Calculated properties

Q: What does r2SCAN meta-GGA give for a neutral tin-on-platinum antisite (Sn_Pt) in tin platinum oxide SnPtO₄ (P2/m, monoclinic) (24-atom cell, from the pure elements) (remark: doubtful: it includes the strain energy of another functional's geometry)?
A: The formation energy is -3.84 eV.

Task: estimate the rev-vdW-DF2 result for a lithium atom occupying a copper lattice site (Li_Cu) in intermetallic Ag₅Cu (P3̄m1, trigonal) (1 in 4) (remark: doubtful: it includes the strain energy of another functional's geometry).
Answer: substitutional energy -0.73 eV

Q: What does HSE06+D3(BJ) give for a bismuth atom occupying a rhenium lattice site (Bi_Re) (site 1 of 2) in ReMoS₂Te₂ (P3m1, trigonal) (1 in 6)?
A: The density of electronic states g(E) within roughly 0.4 eV on either side of the Fermi level is 0.308 states/eV per atom.

Q: What does MACE-MPA-0+D3(BJ) (machine-learned potential) give for a neutral Ag interstitial in CsAg3Br6 (P1) (30-atom cell, from the pure elements)?
A: The formation energy is -0.61 eV.

Task: estimate the HSE06 hybrid DFT result for the (110) surface of Ga3PAs2 (C2221) (5.3 Å film) (remark: doubtful: the cells may differ in a second way, such as a distortion that only some of them made, so their differences needn't come from the stated change).
Answer: distance between the top and bottom atomic planes of the slab 5.637 Å

Q: What does r2SCAN meta-GGA give for the (110) facet of cesium potassium nickel fluoride Cs₂KNiF₆ (Fm3̄m, cubic) (6.3 Å film)?
A: The average nearest-neighbour interatomic distance is 2.143 Å, the distance between the top and bottom atomic planes of the slab is 5.182 Å and the smallest interatomic separation is 1.796 Å.

Task: estimate the PBEsol+DMFT result for the (100) facet of tungsten molybdenum germanide WMo₂Ge₆ (Fmmm, orthorhombic) (4.7 Å film).
Answer: maximum dynamically screened moment of a d shell in the paramagnetic state 0.177 μ_B, largest equal-time local magnetic moment of any d shell 1.803 μ_B and quasiparticle mass enhancement factor m*/mb 1.084

Q: What does r2SCAN meta-GGA give for Rb2NaRhBr6 (P-3m1)?
A: The calculated maximum bandgap in the neighbourhood of the Fermi energy is 1.826 eV and the calculated HOMO-LUMO gap is 1.826 eV.

Q: What does DFT (PBEsol) give for Hf substituting for Zr in Zr2Co (I4/mcm) (1 in 16)?
A: The density of electronic states g(E) within roughly 0.4 eV on either side of the Fermi level is 1.178 states/eV per atom.

Task: estimate the HSE06 hybrid DFT result for a (100) slab of Ca₄GeS₅ (about 9 Å thick (on the ordered crystal's own axes), with Pb for the outermost Ca).
Answer: calculated lowest direct band-gap energy E_dir 2.418 eV

Task: estimate the PET-OMat-S (machine-learned potential) result for intermetallic Pd₂Cu₄Ag (Cm, monoclinic).
Answer: B0 139 GPa

Q: What does r2SCAN meta-GGA give for PbSr₃Ge₂Se₈ (C2, monoclinic)?
A: The conduction-band effective mass is 0.66 m₀.

Q: What does r2SCAN meta-GGA give for a neutral Rh-on-W antisite in WRh7 (Fm-3m) (32-atom cell)?
A: The density of electronic states g(E) within roughly 0.4 eV on either side of the Fermi level is 1.141 states/eV per atom.

Q: What does SG4 give for the (010) facet of magnesium tin zinc oxide MgSnZn₂O₄ (Cm, monoclinic) (8.4 Å film)?
A: The electron affinity is 2.91 eV.

Task: estimate the HSE06 hybrid DFT result for a (100) film of Fe4Pd4Ni5 (about 9 Å thick (on the ordered crystal's own axes), with Mn for the outermost Fe).
Answer: max. atomic spin moment ms 4.286 μ_B

Q: What does r2SCAN+rVV10 give for a nanosheet of cobalt selenide CoSe (R3̄m, rhombohedral) (1 layer)?
A: The density of electronic states g(E) within roughly 0.2 eV on either side of the Fermi level is 0.810 states/eV per atom.

Q: What does DFT (PBEsol) give for a (11-20) film of Gd2O3 (about 7 Å thick)?
A: The lattice parameter a is 5.835 Å, the lattice parameter b is 6.412 Å, the average nearest-neighbour interatomic distance is 2.186 Å and the z_max − z_min of the atomic positions is 5.746 Å.

Q: What does HSE06 hybrid DFT give for Pb₁₉Sn₂S₁₅Se₆ (Cm, monoclinic) (far pair) (remark: doubtful: it includes the strain energy of another functional's geometry)?
A: The pair binding energy (negative = bound) is -0.011 eV.

Task: estimate the HSE12 result for a LuH₂O₂Cl(010) slab (P2₁/m, monoclinic) (3.5 Å film).
Answer: calculated lowest direct band-gap energy E_dir 6.386 eV

Task: estimate the HSE06 hybrid DFT result for the (100) surface of Na2LiPSe4 (I-4) (7.1 Å film).
Answer: E_surf 0.17 J/m²

Task: estimate the r2SCAN meta-GGA result for the (112̄0) facet of magnesium yttrium platinum silicide MgYPt₂Si₂ (P3̄m1, trigonal) (6.3 Å film).
Answer: calculated energy gap 0.00 eV

Task: estimate the HSE06 hybrid DFT result for the (111) facet of potassium nickel fluoride K₂NiF₆ (Fm3̄m, cubic) (14.0 Å film).
Answer: calculated energy gap 4.74 eV

Task: estimate the AM05 result for CsCl-type AlRu.
Answer: density of electronic states g(E) within roughly 0.4 eV on either side of the Fermi level 0.766 states/eV per atom

Task: estimate the r2SCAN+D3(BJ)-ATM result for a SnCs₂Cl₂At₂(100) slab (I4/mmm, tetragonal) (13.9 Å film).
Answer: ionization energy 4.73 eV